Computed values

NH2NH adsorbed on Mo(110) precovered with 10.7 F per nm² (1.12 nm² cell) was studied in rev-vdW-DF2 (remark: this method missed its lab check on clean surfaces; the layer has a lower arrangement that the search missed), where its formation energy w.r.t. NH₃(g) + H₂(g) equals -0.37 eV and its change in adsorption energy relative to the clean surface (positive = weaker binding) equals 0.02 eV. a single H2O inserted as an intact molecule or an OH pair into a low-density (4.75 g/cm³) a-InGaZnO₄ model (mean over sites beside voids, Fermi level at the conduction band minimum, against water vapour) was studied in DFT-r2SCAN (remark: a learned potential made the glass; not checked against measurements, and a related check on crystals missed; without dispersion), where its formation energy (charge 0, as two hydroxyls) equals -1.62 eV and its formation energy (charge 0, as a whole molecule) equals -1.17 eV. the cyclo-C(CHC)CCCHCHCH adsorption structure on Ru(10-11) was studied in rev-vdW-DF2 (remark: this method missed its lab check), where its formation energy w.r.t. CH₄(g) + H₂(g) equals 6.95 eV.